Formula; Space group; Functional; Result
monoclinic Tl3HoSc2Te6; C2/m; r²SCAN+rVV10 shifted to the HSE06 gap; "refractive index at 589 nm nearly normal to the ab plane 3.82; n_b(589 nm) 3.90; RI at 589 nm (vibration direction 3° from a) 3.90"
rhombohedral Cs3Np2Br9; R-3c; r²SCAN+U; "zz component of the Cs electric-field-gradient tensor in its principal axis system -1.98 ×10²¹ V/m²; (V_xx − V_yy)/V_zz at the Cs site 0.13; size of the Cs NMR quadrupolar coupling C_Q 0.164 MHz; highest nuclear quadrupole resonance frequency of cesium 0.035 MHz"
B2 PdCu; Pm-3m; r²SCAN; "real part ε_1 of the complex permittivity for 633 nm light -7.8; imaginary part of the relative permittivity at 633 nm 20"
tetragonal Ca2Pt7AlSi3; I-4m2; r²SCAN; ρλ along the worst axis 104 ×10⁻¹⁶ Ω m²
monoclinic K5BiO5; C2; r²SCAN; "conduction-band density-of-states effective mass 0.55 m0; effective density of states for electrons at room temperature 1e+19 cm^-3; energy offset of the second conduction band from the first 1.83 eV; effective hole mass 5.0 m0; hole density-of-states effective mass 12 m0; effective valence band density of states (300 K) 1e+21 cm^-3"
monoclinic PbZnInCl5; C2/c; r²SCAN+rVV10; mean atomic volume 30 Å³/atom
rhombohedral Sc2MgAu4Sn; R-3m; r²SCAN; "size of the Mg NMR quadrupolar coupling C_Q 2.05 MHz; highest nuclear quadrupole resonance frequency of magnesium 0.614 MHz; zz component of the Sn electric-field-gradient tensor in its principal axis system 3.22 ×10²¹ V/m²; (V_xx − V_yy)/V_zz at the Sn site 0.00"
rhombohedral Bi3ScO6; R-3; r²SCAN; "hole effective mass in the ab plane 1.3 m0; hole effective mass along the c axis 4.0 m0"
TaC2H6SeCl5; Cmc21; HSE06; calculated VBM–CBM gap 3.2 eV
AgMgHg2F8; P-1; r²SCAN; "distance to the convex hull 57 meV/atom; E_coh per atom 3.09 eV per atom; density 6.93 g/cc; formation enthalpy with spin-orbit coupling -2.034 eV per atom"
monoclinic KPr2TaO6; C2/m; r²SCAN; "average K Bader charge 0.84 e; average Pr Bader charge 2.23 e; average Ta Bader charge 2.85 e; average O Bader charge -1.36 e"
Sr2IrAgN; P4/mmm; r²SCAN; calculated VBM–CBM gap 0.0 eV
tetragonal YCu4Al8; I4/mmm; r²SCAN; "optical reflectivity R at 450 nm 67 %; optical reflectivity R at 550 nm 65 %; optical reflectivity R at 633 nm 63 %; optical reflectivity R at 650 nm 63 %"
orthorhombic chromium(III) tantalate; Cmmm; r²SCAN+U; "zz component of the Cr electric-field-gradient tensor in its principal axis system 2.37 ×10²¹ V/m²; (V_xx − V_yy)/V_zz at the Cr site 0.87; size of the Cr NMR quadrupolar coupling C_Q 8.58 MHz; highest nuclear quadrupole resonance frequency of chromium 4.80 MHz; zz component of the Ta electric-field-gradient tensor in its principal axis system -23.1 ×10²¹ V/m²; (V_xx − V_yy)/V_zz at the Ta site 0.98"
monoclinic CuCdBr4; P21/c; r²SCAN+rVV10; "hole effective mass at 6° from the a axis 2.1 m0; effective mass of holes in the b direction 3.4 m0; effective mass of holes at 6° to the ab-plane normal 10 m0"
monoclinic SrCaN; P21/m; r²SCAN+rVV10; K_0 31 GPa